Calculated properties

| compound | symmetry | method | remark | result |
|---|---|---|---|---|
| Ni3MnCa2As4 | P-4m2 | r2SCAN meta-GGA | metallic, and in good metals electrons carry most of the heat | K/μ 2.25; speed of sound (longitudinal) 5.05 km/s; v_t 2.67 km/s; mean sound velocity v_m 2.98 km/s; Debye temperature 346 K; minimum lattice thermal conductivity κ_min 0.88 W/m-K |
| PtNb5Ti6 | Immm | r2SCAN meta-GGA | - | ω_p 4.08 eV; root-mean-square Fermi velocity 2.72 ×10⁵ m/s; λ × ρ_0 8.77 ×10⁻¹⁶ Ω m²; minimum plasma energy ħω_p 3.51 eV; maximum plasma energy ħω_p 4.68 eV; resistivity scaling figure of merit ρλ for the best axis 6.82 ×10⁻¹⁶ Ω m² |